Computed values

Within r2SCAN meta-GGA, BaN$_{3}$Ni (#12) is found to have an effective mass of electrons of 5.80 m0.
Within r2SCAN meta-GGA, Lu$_{3}$O$_{24}$Y$_{13}$ (#5) is found to have an effective mass of electrons of 0.56 m0.
monoclinic CuMnO$_{2}$ was studied in r2SCAN+U, where its effective mass of electrons equals 1.20 m0.
Ba$_{3}$S$_{5}$Sn (#140) was studied in r2SCAN+rVV10, where its effective mass of electrons equals 0.84 m0.
Within r2SCAN+rVV10, C$_{15}$H$_{10}$CdO$_{6}$ (#13) is found to have an effective mass of electrons of 7.30 m0.
KPS$_{4}$Sn (#14) was studied in r2SCAN meta-GGA, where its effective mass of electrons equals 0.90 m0.
Within r2SCAN+rVV10, CuFr$_{5}$O$_{2}$Te (#123) is found to have an effective mass of electrons of 0.44 m0.
Na3Ca2MoO6 (C2/m) was studied in r2SCAN+U, where its effective mass of electrons equals 9.20 m0.